First-principles data

At the harmonic transition-state theory on r2SCAN+rVV10//rev-vdW-DF2 level, the reaction SiH2* → SiH* + H* on Cu(111) (remark: the same calculation in rev-vdW-DF2 missed its lab check on barriers) shows a log10 of the forward rate constant in s⁻¹ at 200 °C of 11.1, a log10 of the forward rate constant in s⁻¹ at 300 °C of 11.5, a log10 of the forward rate constant in s⁻¹ at 400 °C of 11.8 and a log10 of the reverse rate constant in s⁻¹ at 300 °C, per site at unit coverages of 10.8.
According to optB88-vdW//r2SCAN+rVV10, the reaction C2H5O* + H2O → EtOH + OH* at a full inhibitor layer of ethanol (bound by EtOH → C2H5O* + ½ H2; 5.7 per nm²) on clean ruthenium (0001) surface (1.57 nm² supercell) (remark: r2SCAN+rVV10 missed its lab check on layers' densities and losses) has a reaction energy from the separated reactants to the adsorbed products of -0.34 eV, an E(separated products) − E(separated reactants) of 0.40 eV and a desorption energy E_des of the gas-phase product of 0.73 eV.